Hg4SnS4Te (space group R3m) | PBEsol | volume: 22.3 Å³/atom
IrAl2 (space group Fm-3m, cubic), ε_[111] = +2%, uniaxial | r2SCAN-L | volume: 16.8 Å³/atom
ordered Hf0.5Ti0.5Te2 (space group P2/m, monoclinic) | r2SCAN+rVV10 (remark: doubtful: it includes the strain energy of another functional's geometry) | energy relative to the P2/c structure: 0.640 meV/atom
YIn2AlN4 (space group P4/mmm) | SevenNet-l3i5 (machine-learned potential) | lowest optical phonon at the zone centre (negative if imaginary): -361.9 cm⁻¹